Computed values

## CsNa3O4Pb (P-1, #2)
DFT-r2SCAN results
hole effective mass at 24° from [1−10]: 15 m0
hole effective mass at 8° from [110]: 22 m0
hole effective mass at 9° from the normal to the ab plane: 28 m0

## AuLaS2 (C2/m, #12)
r²SCAN+rVV10 shifted to the HSE06 gap results
refractive index for 589 nm light polarised parallel to the b-axis: 2.46
n (λ = 589 nm, E at 33° to a): 2.52
refractive index at 589 nm at 54° to the c axis: 2.88

## Ge4Ir3MnY2 (P-4m2, #115)
DFT-r2SCAN results
mean Bader effective charge Q_B of Y: 1.80 e
mean Bader effective charge Q_B of Mn: 0.60 e
mean Bader effective charge Q_B of Ir: -1.43 e
mean Bader effective charge Q_B of Ge: 0.02 e

## B2InMnO6 (P-1, #2)
r²SCAN+U results
elastic constant C24: 4.2 GPa
elastic constant C25: 6.1 GPa
elastic constant C26: 4.8 GPa
elastic constant C34: -15.8 GPa
elastic constant C35: 1.1 GPa
elastic constant C36: 2.8 GPa

## Ir2O7Pb2 (Fd-3m, #227)
r²SCAN shifted to the HSE06 gap + SOC results
static index of refraction (electronic only): 5.47
ε_inf: 30.0
RI at 589 nm: 1.58
lowest photon energy with direct absorption coefficient α_dir ≥ 1 μm⁻¹: 0.69 eV
theoretical absorption onset energy minus bandgap: 0.15 eV
lowest photon energy with direct absorption coefficient α_dir ≥ 10 μm⁻¹: 0.74 eV

## InRhTm (P-62m, #189)
DFT-r2SCAN results
N_5d(E_F) of Tm in states/(eV·Tm atom): 0.57
N_4d(E_F) of Rh in states/(eV·Rh atom): 0.41
N_5s(E_F) of In in states/(eV·In atom): 0.039
N_5p(E_F) of In in states/(eV·In atom): 0.53

## Fr3IBr2 (P-3m1)
r²SCAN+rVV10 results
ΔE(VB1–VB2): 0.00 eV

## Hg (elemental mercury) (Cmmm, #65)
DFT-r2SCAN results
N_5d(E_F) of Hg in states/(eV·Hg atom): 0.005

## CaMg14Ti (P-6m2, #187)
DFT-r2SCAN results
average atomic basin volume of calcium from Bader analysis: 16.1 Å^3
average atomic basin volume of magnesium from Bader analysis: 20.6 Å^3
average atomic basin volume of titanium from Bader analysis: 58.9 Å^3

## Cr12P7 (P-6, #174)
DFT-r2SCAN results
average atomic basin volume of chromium from Bader analysis: 10.3 Å^3
average atomic basin volume of phosphorus from Bader analysis: 16.8 Å^3

## Pt3Sr2Zn4 (Cmce, #64)
DFT-r2SCAN results
density of states at the Fermi level: 0.35 per eV per atom

## NiTe5Y6 (C2/m, #12)
r²SCAN+rVV10 results
interband part of Im ε(ω) at a photon energy of 0.5 eV: 23
interband part of Im ε(ω) at a photon energy of 0.75 eV: 16
interband part of Im ε(ω) at a photon energy of 1 eV: 14
interband part of Im ε(ω) at a photon energy of 1.25 eV: 12
interband part of Im ε(ω) at a photon energy of 1.5 eV: 8.3
interband part of Im ε(ω) at a photon energy of 2 eV: 4.8

## Cu6InY12 (Im-3, #204)
DFT-r2SCAN results
elastic constant C11: 97.0 GPa
elastic constant C12: 39.4 GPa
elastic constant C44: 32.1 GPa

## AlAu2Cu4 (Cmmm, #65)
DFT-r2SCAN results
400–700 nm absorption cross section per volume of a sphere in water in the small-particle limit: 21 μm²/μm³
700–1350 nm absorption cross section per volume of a sphere in water in the small-particle limit: 2.5 μm²/μm³

## Y3Co2Sn7 (Cmmm)
DFT-r2SCAN results
tin 5p occupation number per atom: 2.7
band center ε_5p − E_F of occupied Sn states: -3.22 eV

## La3Se6Y (Pnnm, #58)
r²SCAN+rVV10 results
NN Y–Se separation: 2.72 Å
NN La–Se separation: 2.94 Å

## Br6InK2U (C2/m, #12)
r²SCAN+U results
NN U–Br separation: 2.92 Å
NN In–Br separation: 3.22 Å
NN K–Br separation: 3.30 Å

## Au2HfPd3 (Cmmm, #65)
DFT-r2SCAN results
unscreened plasma frequency: 4.42 eV
Fermi-surface rms average of v_F: 6.47 ×10⁵ m/s
resistivity–mean free path product (ρλ): 17.5 ×10⁻¹⁶ Ω m²
minimum plasma frequency: 3.20 eV
maximum plasma frequency: 5.30 eV
resistivity × MFP along the best axis: 12.2 ×10⁻¹⁶ Ω m²

## Ta4Zn3 (P6/mmm, #191)
DFT-r2SCAN results
bulk resistivity times mean free path along the axis where the product is largest: 21.1 ×10⁻¹⁶ Ω m²

## Cu6Pd5Pt (C2/m, #12)
DFT-r2SCAN results
interband part of Im ε(ω) at a photon energy of 0.5 eV: 42
interband part of Im ε(ω) at a photon energy of 0.75 eV: 37
interband part of Im ε(ω) at a photon energy of 1 eV: 31
interband part of Im ε(ω) at a photon energy of 1.25 eV: 26
interband part of Im ε(ω) at a photon energy of 1.5 eV: 23
interband part of Im ε(ω) at a photon energy of 2 eV: 17

## Al2Mg2Zn (P4/mbm, #127)
DFT-r2SCAN results
magnesium electric field gradient (V_zz): 0.90 ×10²¹ V/m²
asymmetry parameter η of the Mg EFG tensor: 0.03
Mg quadrupolar coupling magnitude: 4.35 MHz
position of the highest-frequency peak in the magnesium NQR spectrum: 1.31 MHz
zinc electric field gradient (V_zz): 6.42 ×10²¹ V/m²
asymmetry parameter η of the Zn EFG tensor: 0.00

## NiAuIn4 (P4/mmm)
DFT-r2SCAN results
N_3d(E_F) of Ni in states/(eV·Ni atom): 0.38
N_5d(E_F) of Au in states/(eV·Au atom): 0.063
N_5s(E_F) of In in states/(eV·In atom): 0.058
N_5p(E_F) of In in states/(eV·In atom): 0.32

## Zr(HPO3)2 (zirconium phosphite) (P-3m1, #164)
r²SCAN+rVV10 shifted to the HSE06 gap results
refractive index at 589 nm (E ⊥ c): 1.75
n (E ∥ c, λ = 589 nm): 1.68

## BeO2Rb2 (P21/c, #14)
DFT-HSE06 results
theoretical energy band gap: 4.3 eV